DFT results

| formula | space group | case | functional | remark | ⁶⁹Ga A-tensor eigenvalue of least magnitude [MHz] | ⁶⁹Ga principal hyperfine coupling constant (second largest in magnitude) [MHz] | largest-magnitude principal value of the ⁶⁹Ga hyperfine tensor [MHz] |
|---|---|---|---|---|---|---|---|
| gallium nitride | - | Mn(Ga)-S(N) pair, charge +1, spin 2, about Cs symmetry, nucleus: Ga with 4 N at 1.93 to 1.96 Å, 2.95 Å from the atom with the most spin | HSE | the isotropic part lacks core polarization | 12.2 | 12.8 | 15.3 |
| β-gallium oxide | C2/m, No. 12 | Mo(Ga), charge +2, spin 1/2, on the Ga site with 6 O at a mean 2.00 Å, about Cs symmetry, nucleus: Ga with 4 O at 1.82 to 1.91 Å, 3.52 Å from the atom with the most spin, mean of 2 alike | HSE | the isotropic part lacks core polarization | 8.17 | 8.28 | 10.6 |
| gallium arsenide | - | Se(As)-V(Ga) pair, charge 0, spin 1, about Cs symmetry, nucleus: Ga with 4 As at 2.46 to 2.48 Å, 4.52 Å from the atom with the most spin, mean of 2 alike | HSE | the ground state is unsure; the isotropic part lacks core polarization | 12.4 | 13.3 | 27.1 |